| Crystal | Space group | Theory | Remark | Result |
|---|---|---|---|---|
| SnPtSm | P$\bar{6}$2m | r²SCAN | - | elastic stiffness constant C$_{11}$ 189 GPa; elastic stiffness constant C$_{12}$ 69.5 GPa; elastic stiffness constant C$_{13}$ 86.9 GPa; elastic stiffness constant C$_{33}$ 167 GPa; elastic stiffness constant C$_{44}$ 62.4 GPa |
| FeV6Sb3O24 | R3 | r2SCAN+U | - | elastic stiffness constant C$_{15}$ 0.5 GPa |
| La3Ga2Al9 | Immm | r²SCAN | - | elastic stiffness constant C$_{44}$ 59.4 GPa; elastic stiffness constant C$_{55}$ 52.1 GPa; elastic stiffness constant C$_{66}$ 61.4 GPa |
| ZnTaZr$_{2}$ | P4/mmm | r²SCAN | elastically unstable | elastic stiffness constant C$_{11}$ 121 GPa; elastic stiffness constant C$_{12}$ 153 GPa; elastic stiffness constant C$_{13}$ 98.5 GPa; elastic stiffness constant C$_{33}$ 122 GPa; elastic stiffness constant C$_{44}$ 65.7 GPa; elastic stiffness constant C$_{66}$ 58.7 GPa |
| VNi2Pt | I-4m2 | r²SCAN | - | elastic stiffness constant C$_{11}$ 327 GPa; elastic stiffness constant C$_{12}$ 208 GPa; elastic stiffness constant C$_{13}$ 187 GPa; elastic stiffness constant C$_{33}$ 331 GPa; elastic stiffness constant C$_{44}$ 136 GPa; elastic stiffness constant C$_{66}$ 175 GPa |
| Au$_{4}$RhBa$_{7}$ | Cm | r²SCAN | - | elastic stiffness constant C$_{11}$ 37.2 GPa; elastic stiffness constant C$_{12}$ 20.1 GPa; elastic stiffness constant C$_{13}$ 16.6 GPa; elastic stiffness constant C$_{22}$ 39.0 GPa; elastic stiffness constant C$_{23}$ 14.7 GPa; elastic stiffness constant C$_{33}$ 36.1 GPa |
| PdBaTe | P$\bar{6}$m2 | r2SCAN+rVV10 | - | elastic stiffness constant C$_{11}$ 113 GPa; elastic stiffness constant C$_{12}$ 59.7 GPa; elastic stiffness constant C$_{13}$ 30.3 GPa; elastic stiffness constant C$_{33}$ 75.5 GPa; elastic stiffness constant C$_{44}$ 28.1 GPa |
| Ga$_{6}$Ca$_{5}$O$_{14}$ | Cmc2$_{1}$ | r²SCAN | - | elastic stiffness constant C$_{11}$ 180 GPa; elastic stiffness constant C$_{12}$ 71.6 GPa; elastic stiffness constant C$_{13}$ 69.1 GPa; elastic stiffness constant C$_{22}$ 187 GPa; elastic stiffness constant C$_{23}$ 62.1 GPa; elastic stiffness constant C$_{33}$ 181 GPa |